At the DFT (PBEsol) level, a Mo atom occupying a vanadium lattice site (Mo_V) in a sheet of Se5 V1 (1 in 6) (remark: doubtful) shows a work function of 4.43 eV.
According to DFT-LDA, As2 Ni4 Y1(001) (P4_2/mnm, no. 136) (3.7 Å film) has a work function of 4.44 eV.
According to HSE06 hybrid DFT, the (10-10) surface of Mg3Y3Ir2Au (P-62m) (19.1 Å film) has a work function of 2.96 eV.
According to rVV10, an isolated sheet of Sc1 Te3 (Cmcm, no. 63) (1 layer) has a work function of 4.84 eV.
According to r²SCAN+D3(BJ)-ATM, C4 Hf1 Nb1 Ti2(010) (Cm, no. 8) (6.3 Å film) has a work function of 3.42 eV.
According to r2SCAN meta-GGA, Co1 La1 Sb2(100) (P4/nmm, no. 129) (8.7 Å film) has a work function of 3.79 eV.
According to N12, a (110)-oriented slab of Rh8 Ti1 (about 11 Å thick ({100} on the underlying cubic axes), with Ru for the outermost Rh) has a work function of 4.53 eV.
At the HSE06 hybrid DFT level, the (001) surface of Co8Ga (I4/mmm) (5.2 Å film) (remark: doubtful: the cells may be in different spin or electronic states, so their differences needn't come from the stated change) shows a work function of 4.16 eV.